Simulation summary

## Ni6In2SnSb (space group Pmm2), neutral Ni vacancy (next to 2 In, 6 Ni, 2 Sb and 1 Sn), 30-atom cell
r2SCAN results
density of states within about 0.4 eV of the Fermi energy: 0.573 states/eV per atom

## Hf3GaO (space group Cmcm)
r2SCAN results
density of states within about 0.4 eV of the Fermi energy: 0.467 states/eV per atom

## Co$_{3}$Ni$_{5}$ (space group P2/m, #10)
HSE12 results
remark: doubtful: the cells may be in different spin or electronic states, so their differences needn't come from the stated change
density of states within about 0.4 eV of the Fermi energy: 0.217 states/eV per atom
spin polarization P close to the Fermi level: -16.32 %
largest local spin magnetic moment μ$_{spin}$: 2.235 Bohr magnetons

## SrMgAg5 (space group I-4m2)
HSE06 results
density of states within about 0.4 eV of the Fermi energy: 0.312 states/eV per atom